First-principles data

crystal	space group	functional	effective mass of electrons [mₑ]
CoIr3Sb4Se4	R3	r2SCAN+rVV10	0.42